The reaction [C2H2N3]* + HfCp(NMe2)3 → NMe2* + [C2H2N3]Hf(C5H5)(NMe2)2* (HfCp(NMe2)3 = (cyclopentadienyl)tris(dimethylamido)hafnium) at a full inhibitor layer of 1,2,4-triazole (bound by triazole + OH* → C2H2N3* + H2O; 4.2 per nm²) on amorphous HfO2 with 6.7 OH per nm² (1.19 nm² cell, gas at 10 Pa) was studied in transition-state theory on HSE06-D3(BJ)//r²SCAN+rVV10 (remark: not checked against measurements; an unconfirmed saddle; one patch of a glass that a learned potential made; with estimated vibrations), where its Arrhenius activation energy at 250 °C, relative to the adsorbed state equals 2.01 eV, its log10 k_fwd (k_fwd in s⁻¹, adsorbed reactant) at 250 °C equals -6.3, its base-10 logarithm of the reverse rate coefficient in s⁻¹ at 250 °C equals -2.6 and its lg(rf / s⁻¹) per site, reverse reaction excluded, T = 250 °C equals -17.8.
Within transition-state theory on optB88-vdW//r²SCAN+rVV10, the reaction Mo(MeCp)(CO)2(NO) → Mo(MeCp)(CO)(NO)* + CO (Mo(MeCp)(CO)2(NO) = dicarbonyl(methylcyclopentadienyl)(nitrosyl)molybdenum) at a full inhibitor layer of acetic acid (bound by AcOH + OH* → C2H3O2* + H2O; 3.4 per nm²), less one molecule per cell, on amorphous SiO2 with 4.1 OH per 100 Å² of surface (1.45 nm² cell, gas at 10 Pa) (remark: not checked against measurements; an unconfirmed saddle; one patch of a glass that a learned potential made; the slab has a lower form; with estimated vibrations) is found to have a log10 k_fwd (k_fwd in s⁻¹, adsorbed reactant) at 250 °C of -4.3.
SiH3(NSi2H6) adsorbed on a full inhibitor layer of butanethiol (bound by BuSH → C4H9S* + ½ H2; 5.6 per nm²), less one molecule per cell, on bare TiN(100) (1.78 nm² cell) was studied in transition-state theory on rev-vdW-DF2//r²SCAN+rVV10 (remark: not checked against measurements; its electronic state is in doubt; the reference layer relaxed to a lower form; with estimated vibrations), where its log10(k_des/s⁻¹) for molecular desorption at 150 °C equals 12.9.